formula & symmetry & functional & linear pressure coefficient of Eg [meV/GPa] & calculated band gap volume deformation potential [eV] & calculated derivative of the smallest direct gap with respect to ln V [eV] & bulk modulus B [GPa] \\
\hline
lanthanum indium telluride (La5InTe8) & I-4 & r²SCAN+rVV10 & -65.9 & 3.30 & 2.30 & 50.1 \\